Simulation summary

We ran r2SCAN+rVV10 on orthorhombic Rh2CuF11 [Iba2] and found that its Cu atomic magnetic moment μ(Cu) is 0.78 Bohr magnetons and its Rh atomic magnetic moment μ(Rh) is 0.74 Bohr magnetons.
We ran r2SCAN meta-GGA on cubic Ni2CoMg3 [Fd-3m] and found that its Ni atomic magnetic moment μ(Ni) is 0.42 Bohr magnetons.
We ran r2SCAN meta-GGA on hexagonal Co5Y [P6/mmm] and found that its Y atomic magnetic moment μ(Y) is -0.23 Bohr magnetons.
When tetragonal FeRaAsO [P4/nmm] is calculated with r2SCAN meta-GGA, the O atomic magnetic moment μ(O) is 0.31 Bohr magnetons.
We ran r2SCAN meta-GGA on tetragonal RhOsCe2As2O2 [P-4m2] and found that its Ce atomic magnetic moment μ(Ce) is 0.84 Bohr magnetons.
We ran r2SCAN meta-GGA on monoclinic Cr2EuKO8 [C2/m] and found that its Eu atomic magnetic moment μ(Eu) is 5.94 Bohr magnetons.
We ran r2SCAN meta-GGA on BaFeCm2S5 [I4cm] and found that its Fe atomic magnetic moment μ(Fe) is -3.18 Bohr magnetons and its Cm magnetic moment is 6.66 Bohr magnetons.
When tetragonal TiEuRbO4 [P4/nmm] is calculated with r2SCAN meta-GGA, the Eu atomic magnetic moment μ(Eu) is 5.95 Bohr magnetons.